[r²SCAN] ScNaH4 (Cmcm): theoretical density = 1.694 g cm⁻³, mean NN distance = 2.007 Å, cell parameter a = 7.056 Å, length of lattice vector b = 6.191 Å, unit cell dimension c = 6.462 Å, average of the 4 shortest interatomic distances from the Sc site = 1.977 Å